crystal & symmetry & system & theory & remark & result \\
\hline
Ba2PdCuAl6 & R-3m & Sr substituting for Ba, 1 in 8 & GAM & - & near-Fermi-level density of states (DOS, window half-width ≈ 0.4 eV) 0.318 states/eV per atom \\
CrIr3 & Pm-3m & (311) surface, 3.4 Å film & PBEsol & - & surface energy γ 3.41 J/m^2 \\
AgRh3Ni5 & Fmm2 & - & MS-B86bl & - & magnetic moment 0.69 μ_B/atom \\
half-Heusler ScNiSb & F-43m & (110) face, 6.4 Å slab & HSE06 & doubtful: the run may have ended in a false, metastable or unconverged electronic or spin state & electron affinity χ 3.72 eV \\
RaCdSbF & P4/nmm & neutral cadmium-on-antimony antisite (Cd_Sb), 32-atom host supercell, chemical potentials taken from the elemental phases & r²SCAN & doubtful & formation energy 1.82 eV \\
CoPt3Se6 & R-3 & - & r²SCAN & - & density 9.139 g/cc; average nearest-neighbor distance ⟨dNN⟩ 2.462 Å; a 6.349 Å; c-axis lattice parameter 17.46 Å; average distance between Pt and its 7 nearest neighbours 2.634 Å \\
Ra2SrPtO6 & Fm-3m & (110) surface, 6.1 Å film & HSE06 & doubtful & calculated lowest direct band-gap energy E_dir 0.621 eV \\
Ga4N2PSb & Amm2 & - & rMGGAC & - & near-Fermi-level density of states (DOS, window half-width ≈ 0.4 eV) 0.121 states/eV per atom \\
Hf3TiIr2Al16 & I4mm & - & HSE06 & - & calculated electronic band gap 0.00 eV \\
fluorite-type radium fluoride & - & - & PBEsol+SOC & - & calculated electronic band gap 5.70 eV \\
Zr2N2O & I4/mmm & - & SevenNet-l3i5+D3(BJ) (machine-learned potential) & - & average volume per atom 18.1 Å³/atom \\
Pt3TeS5 & Cm & - & rev-vdW-DF2 & - & near-Fermi-level density of states (DOS, window half-width ≈ 0.4 eV) 0.208 states/eV per atom \\
ordered Zr0.5Ti0.5I2 & Cm & - & rVV10 & - & average volume per atom 31.6 Å³/atom \\
Be2Re & P63/mmc & - & r²SCAN & - & enthalpy of formation -0.41 eV atom⁻¹ \\
Mg5NiO6 & C2/m & neutral hydrogen at an interstitial site (H_i), cell size N_atoms = 36 & PBEsol+DMFT & - & largest long-lived d-shell local moment in the paramagnetic state 1.889 μB; largest instantaneous d-electron local moment 1.917 μB \\
La4Ni3Sb8 & Fmm2 & neutral vacant nickel site (Va_Ni) (site 1 of 2), 30-atom host supercell, chemical potentials taken from the elemental phases & PBEsol & - & formation energy 0.55 eV \\
Ba2Cu2Cd2S5 & C2/m & copper-site silver (Ag_Cu), sublattice concentration 1/6 & r2SCAN+rVV10 & - & ΔE_sub 0.14 eV \\
MgLa2VO6 & R-3 & (11-20) face, 5.5 Å slab & HISS & - & magnetic moment 0.10 μ_B/atom \\
NiAg2Al5 & R3m & (11-20) face, 4.3 Å slab & HSE12 & doubtful: the cells may differ in a second way, such as a distortion that only some of them made, so their differences needn't come from the stated change & workfunction 4.43 eV \\
In3PAs2 & Imm2 & (100) face, 8.5 Å slab & PBEsol & - & electron affinity χ 4.04 eV \\
Hf2MoO6 & C2/m & hafnium-site vanadium, x_V = 12.5% & PBEsol+U & - & net spin magnetic moment per cell 9 μB; highest spin magnetic moment among all atomic sites 1.949 μB \\
alpha-yttrium disilicate & - & neutral vacant oxygen site (Va_O) (site 2 of 14), 44-atom host supercell, chemical potentials taken from the elemental phases & mBEEF & - & formation energy 5.97 eV \\
ordered Ge2.5Si1.5C3 & Cm & silicon-site aluminum (Al_Si) (site 3 of 3), sublattice concentration 1/9 & LDA & doubtful: it includes the strain energy of another functional's geometry & ΔE_sub 0.29 eV \\
GaAlBAs3 & Imm2 & (100) surface, 3.8 Å film & PBEsol & - & surface energy γ 0.63 J/m^2 \\